PBEsol run on CdZnBr4, sheet finished: electron affinity = 3.63 eV
LDA run on In2TeSe, atomically thin sheet, under an in-plane biaxial strain of +1.5% (remark: doubtful) finished: electron affinity = 4.85 eV
r²SCAN+D3(BJ) run on Sb2STe2, sheet, +0.75% biaxial strain in its plane (remark: doubtful) finished: electron affinity = 4.07 eV
rSCAN run on W3Se5S, sheet, +0.5% biaxial strain in its plane (remark: doubtful) finished: electron affinity = 3.55 eV
PBEsol run on germanium selenide, atomically thin sheet, under an in-plane biaxial strain of +3% finished: electron affinity = 3.72 eV
PBEsol run on TiSSe, atomically thin sheet, keeping the ZrSSe lattice (remark: doubtful) finished: electron affinity = 5.36 eV
PBE run on Sb4SSe3Te2, atomically thin sheet finished: electron affinity = 4.71 eV
HSE06 run on WMoO6, sheet (remark: doubtful) finished: electron affinity = 7.34 eV
HSE06@PBE run on CaH2O2, sheet, +3% biaxial strain in its plane finished: electron affinity = 1.04 eV
r2SCAN run on GaGe2SbS5, atomically thin sheet, keeping the ScGe2SbS5 lattice (remark: doubtful) finished: electron affinity = 4.94 eV
HSE06@PBE run on Bi2Sb4Te9, atomically thin sheet finished: electron affinity = 4.23 eV
LAK run on MoW3Se8, sheet, on the lattice of MoW3S8 finished: electron affinity = 3.56 eV
PBEsol run on BiSbSe3, atomically thin sheet finished: electron affinity = 5.16 eV
PBEsol run on WS2, sheet, -2% biaxial strain in its plane finished: electron affinity = 3.56 eV
PBEsol run on HgSbSeS2, atomically thin sheet finished: electron affinity = 4.80 eV
r2SCAN run on indium(I) bromide, atomically thin sheet finished: electron affinity = 2.45 eV